Calculated properties

Within r2SCAN, a Si DB with three C nearest neighbours near the interface of SiO2/4H-SiC, polar faces (0.8 Å into the 4H-SiC from interface 1, the Si face, (0001), of 4H-SiC against SiO2, total charge -1, reaction: Si-H + H in a bond of the channel → bare Si + H2) (remark: one path at one site in one model; the bonds that change differ from those named; an end point may not be fully relaxed; the reactants have a lower arrangement; the same calculation in HSE06 missed its lab check) is found to have an energy of the initial state relative to the neutral dangling bond alone, H2 in the gas and an electron at the conduction edge of 4H-SiC of 0.85 eV.
Within PBE0-D3(BJ)//ωB97X-D3(BJ), gaseous Pd(OH)⁺ (triplet, cation of: hydroxopalladium) (remark: the singlet is spin-contaminated, so the true gap is probably about twice this) is found to have a singlet–triplet splitting ΔEST (singlet minus triplet, no ZPE) of 0.21 eV.